DFT-r2SCAN run on BaLa3N3O3Sr2 in #8 (remark: doubtful) finished: effective mass of electrons = 0.73 mₑ
DFT-PBEsol run on chromium tetraboride in #71 (remark: without LO-TO splitting) finished: highest phonon wavenumber at q = 0 (without LO–TO splitting) = 962 cm⁻¹
DFT-PBEsol run on FeGaSi in #216 finished: electronic density of states near the Fermi level (within about 0.2 eV) = 0.777 states/eV per atom, average band velocity magnitude at E_F = 4.432 10⁵ m/s, Hill-averaged shear modulus G_H = 42.71 GPa, VRH-averaged elastic modulus E = 117.4 GPa, c11 = 207.2 GPa, c12 = 131.1 GPa
DFT-HSE06 run on ordered AgAlSe1.5S0.5 in #5 finished: mass density = 4.680 g/cm3, ⟨d_NN⟩ = 2.393 Å, cell length a = 12.26 Å, b-axis length = 5.981 Å, lattice parameter c = 5.907 Å, ∠(a, c) of the conventional cell = 118.1 degrees